Sb16Se21S3 (P-1), interstitial Co
functional: r2SCAN+rVV10, against HSE06's band edges
defect donor level below the conduction band edge: 0.38 eV
acceptor energy level E_A measured from the top of the valence band: 1.09 eV
energy separation between the deepest defect level and the nearest band edge: 0.64 eV

fergusonite yttrium tantalate (C2/c, no. 15), sulfur at an interstitial site (S_i)
functional: r2SCAN, against HSE06's band edges
defect donor level below the conduction band edge: 3.12 eV
acceptor energy level E_A measured from the top of the valence band: 3.75 eV
energy separation between the deepest defect level and the nearest band edge: 2.60 eV

Au2(SeO3)2(SeO4) (Cmc21, no. 36), nitrogen substitutional on oxygen (N_O)
functional: r2SCAN+rVV10, against HSE06's band edges
defect donor level below the conduction band edge: 0.99 eV
energy separation between the deepest defect level and the nearest band edge: 0.99 eV

CsAg3S2 (C2/m, no. 12), hydrogen at an interstitial site (H_i)
functional: r2SCAN, against HSE06's band edges
defect donor level below the conduction band edge: 0.18 eV
energy separation between the deepest defect level and the nearest band edge: 0.18 eV
acceptor energy level E_A measured from the top of the valence band: 1.13 eV
defect formation energy of interstitial hydrogen in the +1 charge state for E_F at the top of the valence band: 0.40 eV

Ag2CdSiTe2Se2 (C2, no. 5), sodium at an interstitial site (Na_i)
functional: a hydrogen-like model (on r2SCAN+rVV10's band mass)
remark: a hydrogen-like estimate
defect donor level below the conduction band edge: 0.01 eV
energy separation between the deepest defect level and the nearest band edge: 0.01 eV

Cd2Sn2SbAs3 (C2, no. 5), copper at an interstitial site (Cu_i)
functional: a hydrogen-like model (on r2SCAN+rVV10's band mass)
remark: a hydrogen-like estimate
defect donor level below the conduction band edge: 0.00 eV
energy separation between the deepest defect level and the nearest band edge: 0.00 eV

Ca5Ga6O14 (Cmc21, no. 36), phosphorus at an interstitial site (P_i)
functional: r2SCAN, against HSE06's band edges
defect donor level below the conduction band edge: 1.77 eV
acceptor energy level E_A measured from the top of the valence band: 3.14 eV
energy separation between the deepest defect level and the nearest band edge: 2.24 eV

Sr4Ti3O10 (I4/mmm, no. 139), sodium substitutional on strontium (Na_Sr)
functional: r2SCAN, against HSE06's band edges
defect donor level below the conduction band edge: 2.78 eV
energy separation between the deepest defect level and the nearest band edge: 0.58 eV
acceptor energy level E_A measured from the top of the valence band: 0.58 eV
classical energy barrier to non-radiative capture at the defect: 0.72 eV
photon energy at the acceptor emission maximum: 1.79 eV

Bi3Ga5O12 (Ia-3d, no. 230), magnesium at an interstitial site (Mg_i)
functional: r2SCAN, against HSE06's band edges
defect donor level below the conduction band edge: 1.39 eV
energy separation between the deepest defect level and the nearest band edge: 1.39 eV

monoclinic fergusonite lutetium niobate, potassium at an interstitial site (K_i)
functional: r2SCAN, against HSE06's band edges
defect donor level below the conduction band edge: 1.12 eV
acceptor energy level E_A measured from the top of the valence band: 4.40 eV
energy separation between the deepest defect level and the nearest band edge: 1.12 eV

BaZn2O3 (Immm), interstitial Ga
functional: a hydrogen-like model (on r2SCAN's band mass)
remark: a hydrogen-like estimate
defect donor level below the conduction band edge: 0.01 eV

Mg2SeS (P-4m2), interstitial N
functional: r2SCAN, against HSE06's band edges
defect donor level below the conduction band edge: 2.74 eV
acceptor energy level E_A measured from the top of the valence band: 2.19 eV
energy separation between the deepest defect level and the nearest band edge: 1.64 eV

4H-silicon carbide (P63mc, no. 186), selenium substitutional on silicon (Se_Si)
functional: r2SCAN, against HSE06's band edges
defect donor level below the conduction band edge: 0.82 eV
acceptor energy level E_A measured from the top of the valence band: 2.88 eV
energy separation between the deepest defect level and the nearest band edge: 1.11 eV

Al2BiP (I-42d, no. 122), germanium substitutional on phosphorus (Ge_P)
functional: r2SCAN+rVV10, against HSE06's band edges
defect donor level below the conduction band edge: 1.32 eV
acceptor energy level E_A measured from the top of the valence band: 0.41 eV
energy separation between the deepest defect level and the nearest band edge: 0.41 eV

quartz (silica) (P3221, no. 154), copper substitutional on silicon (Cu_Si)
functional: r2SCAN, against HSE06's band edges
defect donor level below the conduction band edge: 7.41 eV
acceptor energy level E_A measured from the top of the valence band: 2.50 eV
energy separation between the deepest defect level and the nearest band edge: 2.86 eV
defect PL peak position: 4.04 eV
classical energy barrier to non-radiative capture at the defect: 4.65 eV

Mg8ZnN6 (P63/mcm, no. 193), tin substitutional on nitrogen (Sn_N)
functional: r2SCAN, against HSE06's band edges
defect donor level below the conduction band edge: 0.89 eV
acceptor energy level E_A measured from the top of the valence band: 1.71 eV
energy separation between the deepest defect level and the nearest band edge: 0.89 eV

silicon diselenide (SiSe2) (Ibam, no. 72), chromium substitutional on silicon (Cr_Si)
functional: r2SCAN+rVV10, against HSE06's band edges
defect donor level below the conduction band edge: 2.31 eV
acceptor energy level E_A measured from the top of the valence band: 1.19 eV
energy separation between the deepest defect level and the nearest band edge: 1.19 eV

Cu2InAlTe4 (I-4, no. 82), manganese substitutional on copper (Mn_Cu)
functional: r2SCAN+rVV10, against HSE06's band edges
defect donor level below the conduction band edge: 0.16 eV
energy separation between the deepest defect level and the nearest band edge: 0.16 eV
defect PL peak position: 1.31 eV
classical energy barrier to non-radiative capture at the defect: 5.24 eV

HgCdSeS (R3m, no. 160), nitrogen at an interstitial site (N_i)
functional: r2SCAN, against HSE06's band edges
defect donor level below the conduction band edge: 0.23 eV
energy separation between the deepest defect level and the nearest band edge: 0.23 eV

α-zirconium tungstate, manganese substitutional on zirconium (Mn_Zr)
functional: r2SCAN, against HSE06's band edges
defect donor level below the conduction band edge: 4.38 eV
acceptor energy level E_A measured from the top of the valence band: 2.78 eV
energy separation between the deepest defect level and the nearest band edge: 2.40 eV

wolframite InTaO4 (P2/c), interstitial Li
functional: r2SCAN, against HSE06's band edges
defect donor level below the conduction band edge: 0.39 eV
energy separation between the deepest defect level and the nearest band edge: 0.39 eV

silver thiophosphate (Ag3PS4) (Pmn21, no. 31), palladium substitutional on silver (Pd_Ag)
functional: r2SCAN, against HSE06's band edges
defect donor level below the conduction band edge: 1.75 eV
energy separation between the deepest defect level and the nearest band edge: 0.95 eV
acceptor energy level E_A measured from the top of the valence band: 1.29 eV
classical energy barrier to non-radiative capture at the defect: 0.76 eV
photon energy at the acceptor emission maximum: 0.98 eV

La2NHCl2 (Ibam), N vacancy
functional: r2SCAN, against HSE06's band edges
defect donor level below the conduction band edge: 0.43 eV
energy separation between the deepest defect level and the nearest band edge: 1.44 eV

hexagonal La2O3 (P-3m1), interstitial Co
functional: r2SCAN, against HSE06's band edges
defect donor level below the conduction band edge: 1.00 eV
acceptor energy level E_A measured from the top of the valence band: 4.29 eV
energy separation between the deepest defect level and the nearest band edge: 2.21 eV